monoclinic ordered Ge0.25Si0.75O2 in C2, uniaxially strained by -1.5% along [010], zero transverse strain | rigid-ion Morse (force field) | strain energy Es 0.440 meV/atom | uniaxial tensile stress (negative in compression) -0.644 GPa
Ti2Cl3I3 in Amm2, -0.5% uniaxial strain along [100] | PBE+D3(BJ) | net magnetic moment μ 0.04 μ_B/atom
hexagonal diamond Si | GFN1-xTB (tight binding) | elastic modulus C44 34.63 GPa | Poisson's ratio (Hill) 0.272 | estimated Vickers hardness (empirical correlation) 6.741 GPa | polycrystalline P-wave velocity 8.201 km s⁻¹ | aggregate shear-wave velocity VS 4.592 km s⁻¹ | Debye temperature (elastic) 542.8 K; vs measured: Si (Fd-3m): longitudinal speed of sound = 9101 m/s; Si (cubic, Fd-3m): Poisson's ratio = 0.28, Knoop hardness = 11.28 GPa (298 K); Si (diamond, Fd-3m): transverse speed of sound = 5845 m/s (298 K); Si (phase not stated): Debye temperature = 645 K (low temperature limit)
tetragonal ordered Mg0.8Zn0.2O in I4/m, -2% isotropic strain within the (001) plane | PBEsol | mean atomic volume 9.2 Å³/atom
trigonal CdHgZnS3 in P3m1 | PBEsol | formation energy from the elements -0.50 eV per atom
tetragonal ordered SrHf0.5Ti0.5O3 in P4/m | PBEsol | formation energy from the elements -3.37 eV per atom
rock-salt AlN | PBE | bulk modulus K 245 GPa; vs measured: bulk modulus = 221 GPa (rock-salt, high-pressure phase, zero-pressure value, energy-dispersive XRD)
cubic Mg2Ni4Ag6B in Fd-3m | PBE | net magnetic moment μ 0.00 μ_B/atom
Au2O3 in Fdd2 | PBE+D4 | average electron effective mass 0.92 m_0
cubic ordered Cs0.25Rb0.75H in Pm-3m, -0.75% uniaxial strain parallel to [110] | HSE06@PBE | theoretical Eg 3.36 eV
rhombohedral ordered Al0.5In0.5N in R3m | MACE-MPA-0 (machine-learned potential) | formation energy from the elements -0.60 eV per atom
antiperovskite Ca3SnO in Pm-3m, +0.75% isotropic strain within the (001) plane | PBEsol (remark: without LO-TO splitting) | ω_max(Γ) 311 cm-1